Computed values

According to r2SCAN, the V-O pair (V on Cu's site and interstitial O) in Cu (Fm-3m) (108-site supercell, 1.80 Å apart, sharing 4 host neighbours, O beside 5 Cu) has a d_min(O-Cu) of 2.00 Å.